First-principles data

## CuPtTi2 (P4/mmm, tetragonal)
PBEsol results
formation energy: -0.46 eV per atom

## ZnSe2O5 (C2/c), on the lattice of CdSe2O5
PBEsol results
theoretical band gap: 2.90 eV